Computed values

4H-S2Sn [P6_3mc, #186], point defect Se_S (site 1 of 2), 1 in every 16 substituted / PBE+D3(BJ) / substitution energy 0.3 eV